DFT results

C15b Cu4MgSn, neutral Mg vacancy (VMg), cell size N_atoms = 24 by PBE → density of states within about 0.4 eV of the Fermi level 0.333 states/eV per atom
CGe3 in P63mc by PBEsol (remark: doubtful) → density of states within about 0.4 eV of the Fermi level 0.180 states/eV per atom
N2TaW in P-6m2, O substituting for N (ON), 25% O doping by r²SCAN → density of states within about 0.4 eV of the Fermi level 0.284 states/eV per atom
Co3NiSi8 in I4/mmm, neutral O interstitial (O_{i}), cell size N_atoms = 24 by PBE → density of states within about 0.4 eV of the Fermi level 0.238 states/eV per atom
KMnAs in P4/nmm, neutral O interstitial, 24-atom cell by PBEsol (remark: doubtful) → density of states within about 0.4 eV of the Fermi level 0.341 states/eV per atom, spin polarisation near the Fermi level 5.32 %
N3Nb2Ta in P-62m by PBE → density of states within about 0.4 eV of the Fermi level 0.095 states/eV per atom
Pt2SSe3 in Pm by PBE → density of states within about 0.4 eV of the Fermi level 0.211 states/eV per atom
C2SiTa4Zn in P-6m2 by PBEsol → density of states within about 0.4 eV of the Fermi level 0.412 states/eV per atom
Mo in Im-3m, Re substituting for Mo, 1 in 32 by r²SCAN → density of states within about 0.4 eV of the Fermi level 0.626 states/eV per atom
mitrofanovite Pt3Te4 in R-3m, P substituting for Te (PTe) (site 2 of 2), substitution level 1/16 by PBE+D3(BJ) → density of states within about 0.4 eV of the Fermi level 0.363 states/eV per atom
SiMo4Ge7 in Pm by rSCAN → density of states within about 0.4 eV of the Fermi level 0.121 states/eV per atom
GePd2Si in Pmc21 by r2SCAN+rVV10 → density of states within about 0.4 eV of the Fermi level 0.252 states/eV per atom